Calculated properties

compound; system; method; remark; d_min(N–Al) [Å]; longest N-Al bond distance [Å]; nitrogen–aluminum bond distance to the adsorbate [Å]
AlN(10-10) with coadsorbed NH2 and H, one on each first-layer Al and N atom, respectively; "surface N atom (bonded to 3 Al, and to Al of the adsorbate; 1.7 Å below the adsorbate-free surface's top heavy atom) beside the adsorbed product of the step N-AlMe2* + N2H4 → N-AlMe(NHNH2)* + CH4 (earlier: AlMe3 monomer binds at N-H and loses Me as CH4), adsorbate coverage of 1.08 per nm²"; r²SCAN+rVV10; the product may have lower forms; 1.88; 1.90; 1.92